Computed values

Formula, Space group, Method, Bulk modulus B0 [GPa]
Cu(NH3)2(C2N3)2, P21/c, r2SCAN+rVV10, 18